DFT results

Crystal  Case  Theory  Remark  Initial-state Ga 1s core-level binding energy shift relative to the Ga average in the defect-free film [eV]  Initial-state contribution to the Ga 1s binding energy shift, referenced to the same atom with no defect present [eV]
amorphous InGaZnO4 of low density (4.75 g/cm³)  Ga atom (with a share of the trapped electrons; neighbours O at 1.83, 1.88 and 1.93 Å; nearest metal Ga at 2.42 Å; 2.96 Å from the defect) at interstitial H (charge -1; as a hydroxyl; nearest metals Ga at 2.4 Å, Zn at 2.6 Å, In at 2.6 Å, Ga at 3.0 Å and Ga at 3.1 Å)  r²SCAN  not checked against measurements; a learned potential made the glass; metals trap two of the electrons, and in HSE06 such forms are almost never as stable as charge +1; includes a lasting rearrangement of the glass; without the cell's charged background, about 0.2 eV higher per unit of positive charge; with the core hole its sign may differ  -0.05  -0.21